OH-covered a-InGaZnO<sub>4</sub> with 6.9 OH sites per nm², reaction O-H* + Sn(tBu)(NMe2)3 → O-Sn(tBu)(NMe2)2* + HNMe2 (first ligand exchange), cell area 1.16 nm² / r²SCAN+rVV10 (remark: not checked against measurements; one patch of a glass that a learned potential made) / pre-reaction adsorption energy (negative = energetically favorable): -1.98 eV / energy of the separated products relative to the separated reactants: -1.82 eV / reaction energy from separated reactants to separated products at the most favorable site found: -2.28 eV / E(adsorbed products before desorption) − E(separated reactants): -2.40 eV / desorption energy of the gas-phase product: 0.58 eV
clean GaP(110) surface, reaction SbH3(g) → SbH2* + H* (dissociative adsorption; SbH2 goes to the Ga atom and H to the P atom) at two bonded surface atoms (bare Ga and bare P), cell area 1.25 nm² / r²SCAN+rVV10 (remark: not checked against measurements) / pre-reaction adsorption energy (negative = energetically favorable): -0.73 eV / reaction energy ΔE<sub>r</sub> with respect to the isolated reactants: -1.14 eV